| crystal | space group | method | remark | energy of mixing from Ti2Cu and Ti2Cd in the I4/mmm structure [meV/atom] |
|---|---|---|---|---|
| Cd3CuTi8 | C2/m, no. 12 | optB88-vdW | doubtful: it includes the strain energy of another functional's geometry | 36.93 |